Calculated properties

## V4WC4O (R-3m)
r2SCAN+rVV10 results
DOS within ~0.2 eV of EF: 0.635 states/eV per atom

## Mg3RuPd2Pb3 (P-62m), on the lattice of Mg3RuPd2Sn3
TM results
DOS within ~0.2 eV of EF: 0.469 states/eV per atom